Simulation summary

CoNi2Pd (P4/mmm, no. 123), +1% isotropic strain within the (001) plane by WC => theoretical bandgap 0.00 eV
MgAl2O4 (magnesium aluminate) (Cmcm, no. 63) by BLYP => theoretical bandgap 5.52 eV
Cl3CsLi2 (P-4m2, no. 115) by PBEsol (remark: doubtful: two programs disagree under PBEsol) => conduction-band effective mass 0.42 mₑ
Al3TaTi2 (Cmmm, no. 65) by PBEsol+DMFT => long-time d-shell moment in the paramagnet (maximum over sites) 0.210 μ_B, largest instantaneous d-shell magnetic moment 1.631 μ_B, quasiparticle mass enhancement 1.170
Ca2Cu3Ga4Ni (P-4m2, no. 115) by r²SCAN => average volume per atom 17.1 Å³/atom
Al5Co2Cu2Ni (Cm, no. 8) by r²SCAN => theoretical density 5.608 g/cm^3, average nearest-neighbor distance 2.404 Å, lattice parameter a 11.69 Å, cell parameter along the b axis 4.007 Å, c-axis lattice parameter 6.645 Å, lattice parameter β (conventional cell) 123.4 deg
Cs2KSnOF5 (I4mm), -2.4% uniaxial strain along [110] by HSE06 => average lateral strain 0.662 %
NbO4Ti (I-4m2, no. 119), lattice parameters set to HfNbO4 values by PBEsol+DMFT => long-time d-shell moment in the paramagnet (maximum over sites) 0.875 μ_B, largest instantaneous d-shell magnetic moment 1.354 μ_B